Calculated properties

We ran CCSD(T)//ωB97X-D3(BJ) on gas-phase negative ion formation via e⁻ + SnBrI₃ → SnI₃ + Br⁻ (remark: not checked against measurements) and found that its thermochemical threshold energy at 0 K is -0.39 eV.

When the polar dissociation of an isolated PHCl₂ molecule to PHCl⁺ and Cl⁻ by electron impact is calculated with r2SCAN-D4//ωB97X-D3(BJ) (remark: not checked against measurements), the thermochemical threshold energy at 0 K is 8.98 eV.